| crystal | symmetry | system | theory | remark | result | experimental value |
|---|---|---|---|---|---|---|
| Ta₃MoSnP₃ | Amm2 | in the Ta₃MoAsP₃ lattice | r2SCAN | - | intrinsic resistivity at 300 K 98.2 uOhm cm | - |
| KTiF₂Cl₂ | P4/mmm | - | PBEsol | - | polycrystalline shear wave velocity 3.094 km s⁻¹; ΘD (elastic) 374.6 K | - |
| silicon(IV) oxide | I4̄2d | - | AFQMC | - | cohesive energy 6.481 eV per atom | SiO2 (α-quartz, P3221): cohesive energy = 1859 kJ/mol (298 K, enthalpy of atomisation from thermochemical data) |
| CdBiSbTe | R3m | in the CdInSbTe lattice | PET-OMat-S (machine-learned potential) | without LO-TO splitting | highest phonon wavenumber at q = 0 (without LO–TO splitting) 165 cm^-1 | - |
| Sc3In2N5 | R-3m | - | PET-OMAD-S (machine-learned potential) | - | elastic stiffness c44 89.75 GPa; VRH Poisson's ratio 0.257; longitudinal wave velocity of the polycrystalline aggregate 7.394 km s⁻¹; polycrystalline shear wave velocity 4.231 km s⁻¹; ΘD (elastic) 616.4 K | - |
| Cs₃TaS₄ | I4̄3m | in the Tl₃TaS₄ lattice | DD-RSH-CAM | - | calculated lowest direct bandgap 4.495 eV | - |
| PdCu₄Sn | F4̄3m | - | r2SCAN | - | electronic DOS in a window of about ±0.2 eV centered on the Fermi energy 0.474 states/eV per atom | - |
| Ag₃SiF₇ | Cm | - | HSE06 | - | calculated bandgap 2.84 eV | - |
| Sn₂Si | P3̄m1 | - | PBEsol | - | calculated bandgap 0.00 eV | - |
| V2TiMoS8 | Pmm2 | - | LDA | - | total magnetic moment per atom 0.08 μ_B/atom | - |
| Ti2MoCN2 | I4/mmm | - | PBEsol | - | lowest optical-branch frequency at the BZ center (negative for an imaginary mode) 162.9 cm^-1 | - |
| zincblende aluminum monophosphide | F4̄3m | +3.6% uniaxial deformation along [111], cell otherwise fixed | LDA | - | lowest optical-branch frequency at the BZ center (negative for an imaginary mode) 413.2 cm^-1; ε∞ (isotropic average) 8.425; mean long-wavelength refractive index 2.903; ne − no 0.047 | unstrained AlP (F-43m): electronic permittivity = 7.54; unstrained AlP (zincblende, F-43m): refractive index = 3 (at 500 nm) |
| YZrIr₂Ga | F222 | - | MACE-MPA-0 (machine-learned potential) | - | cell volume per atom 19.9 Å³ per atom | - |
| cupric molybdate-III | P1̄ | ε_biax = -4.5% in the (010) plane, all other strains zero | PBEsol | not the ground state | calculated bandgap 0.00 eV | - |
| KNaLiP | R3m | - | r2SCAN | - | unit cell dimension a 4.591 Å; lattice parameter c 17.31 Å; density ρ 1.577 g cm⁻³; average nearest-neighbor distance ⟨dNN⟩ 2.833 Å | - |
| MgBe₃S₂Te₂ | Amm2 | - | HSE06 | - | electron effective mass 0.36 m0 | - |
| copper germanium sulphide | Imm2 | uniaxial strain ε = -1.5% along [010] | TM | - | electronic DOS in a window of about ±0.2 eV centered on the Fermi energy 0.080 states/eV per atom | - |
| Cs₃Au₂Br | P4/mmm | - | MACE-MPA-0 (machine-learned potential) | without LO-TO splitting | highest phonon wavenumber at q = 0 (without LO–TO splitting) 73 cm^-1 | - |
| strontium titanium trioxide | P2₁/m | uniaxial strain ε = -1.5% along [001] | r2SCAN | - | static dielectric constant κ 10.2 | unstrained SrTiO3 (cubic, Pm-3m): static permittivity = 310 |
| Pd7Hg | Fm-3m | - | r2SCAN+SOC | - | electronic DOS in a window of about ±0.2 eV centered on the Fermi energy 1.405 states/eV per atom | - |
| InHgF₃ | Pm3̄m | - | r2SCAN | - | heat of formation -1.59 eV per atom | - |
| NbSb | P2₁3 | - | PBEsol | - | electronic DOS in a window of about ±0.2 eV centered on the Fermi energy 0.798 states/eV per atom | - |
| Cu₂ZnBr₄ | I4̄2m | - | MACE-MPA-0+D3(BJ) (machine-learned potential) | - | heat of formation -0.70 eV per atom | - |
| ZnBiAsSe | R3m | in the ZnInAsSe lattice | r2SCAN | - | lowest optical-branch frequency at the BZ center (negative for an imaginary mode) 28.32 cm^-1 | - |